Simulation summary

Compound  Symmetry  Functional  Largest spin moment within a sphere [μB]
BaGaIrO6  P312, trigonal  r2SCAN  0.64
SrCoRhO6  P1, triclinic  r2SCAN+U  1.05